First-principles data

We ran r2SCAN with HSE06 band edges on a vacant As site (Va_{As}) in Ga2Al2As2O9 in Pbam (growth conditions giving the lowest defect formation energy) (remark: further charges may be stable) and found that its ΔE_f(q = -2) with the Fermi energy at the VBM is 8.20 eV and its ΔE_f(q = -3) with the Fermi energy at the VBM is 10.60 eV.
We ran HSE06 hybrid DFT on substitutional Cu on the Zn site (Cu_{Zn}) in 6H-ZnS (Wyck. 2b, frac. coords. 1/3 2/3 0.83) and found that its zero-phonon line for electron capture in charge state 0 is 2.35 eV, its Franck-Condon shift d_FC for capture of an electron by a center of charge 0 is 0.28 eV, its mean phonon energy ħω for electron capture at q = 0 is 35 meV, its lower bound on the HR factor for electron capture at charge 0 is 7.9, its classical barrier for electron capture by multiphonon emission at a center of charge 0 is 3.90 eV and its peak emission energy E_em for electron capture at charge 0 (if radiative) is 2.07 eV.
When NbOF3 in Aem2 is calculated with HSE06 hybrid DFT, the calculated monolayer bandgap E_g is 4.37 eV.
When the Ta–Y complex (Ta_{Hf}–Y_{Zr}) in HfZrO4 in Pc (ordered alloy) is calculated with HSE06 hybrid DFT (remark: shallow levels aren't counted), the highest stable charge state is 1 e.
We ran r2SCAN+rVV10 on a neutral vacant Si site (Va_{Si}) in Ba3SiI2 in Fddd (silicon-rich environment) and found that its formation enthalpy is 1.40 eV.
We ran r2SCAN meta-GGA on SrPtAs in P63/mmc and found that its atomic volume is 23.7 A^3/atom.
We ran r2SCAN meta-GGA on a dilute Ir solute in Y2BiO2 in I4/mmm (remark: it replaces Bi; with a chemical potential of -0.93 eV for the replaced atom) and found that its solution energy relative to the elemental solute is 1.39 eV.
When a random alloy of Y0.9Sc0.1VO4 in I41/a is calculated with r2SCAN meta-GGA, the ΔE_mix is 3.5 meV per atom, the regular-solution coefficient of the mixing energy is 0.232 eV per shared site, the D_calc is 4.73 g/cm^3 and the relative volume deviation from Vegard's law is 0.0 %.
When a randomly mixed alloy of Ag0.508Cu0.492 in Fm-3m is calculated with r2SCAN meta-GGA, the average first-neighbour Cu–Cu interatomic distance is 2.67 Å, the mean Cu–Ag NN distance is 2.74 Å and the average first-neighbour Ag–Ag interatomic distance is 2.80 Å.
We ran r2SCAN meta-GGA on a (11-21)-oriented BaPt3Au2 surface in P6/mmm (terminated by BaPt2Au2 over Pt) and found that its vacuum work function is 4.16 eV.
We ran r2SCAN meta-GGA on the Ag–vacancy complex (Ag_{Zn}–Va_{O}) in zincite (ZnO) and found that its charge-state transition level (2+/1+) referenced to the VBM is -0.44 eV and its charge-state transition level (1+/1-) referenced to the VBM is 0.68 eV.
When a (111)-oriented half-Heusler YPdSb surface (terminated by a half-occupied layer of Y over Sb, from the bulk band edges) is calculated with HSE06 hybrid DFT, the CBM depth below vacuum is 1.62 eV.